[r2SCAN+rVV10] Na2Si2O5 glass, reaction Si-O + HF → Si-F + H-O of one molecule with one Si-O bond, attack on Si bonded to 4 O, cleaving one typical 1.61 Å bond to O that bridges 2 Si at 162° (remark: a learned potential made the glass; leaves out any barrier to the bond's final parting; a higher saddle may lie on the way): calculated HOMO–LUMO gap of the transition-state cell at Γ = 4.20 eV
[PBE0-D3(BJ)//ωB97X-D3(BJ)] gas-phase addition Rh(Me-amd)(CO)2 + Si2H6 = Rh(Me-amd)(SiH3)2(CO)2, Me-amd: N,N'-dimethylacetamidinate (remark: the same calculation in ωB97M-V missed its lab check on transition metals' reaction enthalpies): ΔH of reaction at 298 K = -57.4 kJ/mol
[r2SCAN+rVV10//rev-vdW-DF2] CH* on Si-terminated IrSi(011) (b < a < c) at a preadsorbed Si coverage of 7.6 nm⁻², supercell area of 1.57 nm² (remark: the same calculation in rev-vdW-DF2 missed its lab check on clean surfaces): ΔE_form (ref. CH4(g) and H2(g)) = -0.26 eV, adsorption energy difference from the bare surface (positive if weaker) = -2.18 eV
[transition-state theory on rev-vdW-DF2//r2SCAN+rVV10] a-InGaZnO4 at a surface coverage of 6.9 OH/nm², reaction O-H* + InCl3 → O-InCl2* + HCl (first ligand exchange), cell area 1.16 nm² (remark: r2SCAN+rVV10 missed its lab check on barriers; a lower path may exist; a more strongly bound state lies off this path; one patch of a glass that a learned potential made; the gas binds more strongly elsewhere, from where a barrier would be higher; the products lie above the transition state): log10(k/s⁻¹) from the adsorbed state at 100 °C = -1.9, log10(k/s⁻¹) from the adsorbed state at 200 °C = 1.4, log10(k/s⁻¹) from the adsorbed state at 300 °C = 3.6